We ran r2SCAN on V6FeSi (Pm-3) and found that its maximum sphere-projected spin moment is 1.51 μ_B.
When C12H18 (P-1) is calculated with r²SCAN+rVV10, the B/G is 2.03, the compressional wave velocity is 4.21 km/s, the transverse sound velocity is 2.29 km/s, the mean acoustic wave velocity is 2.56 km/s, the Debye temperature (ΘD) is 388 K and the theoretical minimum κL is 1.3 W/(m K).
We ran r²SCAN+U on Ca2NpMoO6 (P21/c) and found that its average electron effective mass is 12.00 m0.
When Eu2Be2GeO7 (P-421m) is calculated with r²SCAN shifted to the HSE06 gap, the energy at which direct absorption first reaches 1 per micrometre is 3.36 eV, the theoretical energy difference ΔE (absorption onset minus band gap) is 0.01 eV, the energy at which direct absorption first reaches 10 per micrometre is 3.40 eV, the direct absorption coefficient at 589 nm is 0.00 per μm and the maximum theoretical PV efficiency for a 0.5-micrometer-thick absorber (direct absorption only) is 1.9 %.